Calculations on SmFeO$_{3}$ [R3c] with r²SCAN+U yield a maximum longitudinal piezoelectric strain coefficient of 47.0 pC/N, a largest e$_{33}$ over all crystal orientations of 6.18 C/m², a maximum e$_{31}$,f of 2.56 C/m², a hydrostatic piezoelectric strain constant of 33.5 pC/N, an algebraically smallest principal piezoelectric strain constant under a polar-axis field of -6.7 pC/N and a highest piezoelectric charge constant in shear of 40.0 pC/N.